bare θ-TaN(0001), ending in Ta, surface Ta atom (bonded to H and 3 N, and to C and Si of the adsorbate; 0.1 Å above the adsorbate-free surface's top heavy atom) beside reacted SiMe3(NMe2) (split into C4H12NSi (on Ta), CH2 (on Ta) and H (on Ta)), surface coverage 1.12 nm⁻²
functional: PBEsol ΔSCF on r2SCAN+rVV10 geometries
remark: its lab check passed, but had no case like this; the surface is metastable, as it has a lower form; other products may be lower
ΔEB(Ta 4f7/2) relative to the substrate line: -0.68 eV